Simulation summary

gaseous Rh(CO)3, name: tricarbonylrhodium by ωB97M-V//ωB97X-D3(BJ) (remark: not checked against measurements) -> vertical ionisation energy (VIE) 7.67 eV, IP_ad 7.27 eV, VEA 1.55 eV, EA_adiab 2.15 eV, vertical detachment energy (VDE) of the anion 2.85 eV
gaseous BMe(NMe3), name: methyl(trimethylamine)boron by B2GP-PLYP-D3(BJ)//ωB97X-D3(BJ) (remark: not checked against measurements) -> vertical ionisation energy (VIE) 5.65 eV, IP_ad 5.08 eV
gaseous AlMe(SiH3), name: methyl(silyl)aluminium by B2GP-PLYP-D3(BJ)//ωB97X-D3(BJ) (remark: not checked against measurements) -> vertical ionisation energy (VIE) 7.00 eV, IP_ad 6.14 eV, VEA 0.79 eV, EA_adiab 1.24 eV, vertical detachment energy (VDE) of the anion 1.59 eV
gaseous OsBr2, name: osmium dibromide by ωB97M-V//ωB97X-D3(BJ) (remark: not checked against measurements) -> vertical ionisation energy (VIE) 9.34 eV, IP_ad 9.27 eV, VEA 2.73 eV, EA_adiab 2.79 eV, vertical detachment energy (VDE) of the anion 2.84 eV